Computed values

1. C₂GaSbV₄ (P6̄m2, #187): r2SCAN meta-GGA net spin moment 0.12 μB per atom
2. F₇NpTl₃ (Cm, #8): r²SCAN+U net spin moment 0.27 μB per atom
3. MnVSe4 (C2/m): r²SCAN+rVV10 net spin moment 0.69 μB per atom
4. CuMgV2O7 (P2/c): r2SCAN meta-GGA net spin moment 0.00 μB per atom